Computed values

crystal; space group; system; method; mean outward shift of the defect site's first shell of neighbours [Å]; largest shift of a host atom [Å]
ordered Mg0.5Cd0.5S; P3m1; neutral cadmium monovacancy (site 2 of 2), supercell of 32 atoms; DFT (r2SCAN); -0.102; 0.187
BiPd6Ti; P4/mmm; neutral palladium monovacancy (next to 2 Bi, 8 Pd and 2 Ti), supercell of 32 atoms; DFT (r2SCAN); -0.044; 0.140